DFT results

We ran r2SCAN meta-GGA on Ba5Ga5Sn (P-6m2) (+1.2% biaxial strain in the (0001) plane) and found that its (0001) out-of-plane strain is -0.806 %. When KCN5O2 (Cc) (-0.5% biaxial strain in the (001) plane) is calculated with r2SCAN meta-GGA (remark: doubtful), the hole effective mass mh* harmonically averaged over directions is 4.468 m0. When Fe2CoPt3 (Cmmm) is calculated with r2SCAN meta-GGA, the magnetic moment is 1.58 μB/atom. We ran EAM (force field) on Mo4Al (I4/m) and found that its bulk modulus B is 180 GPa.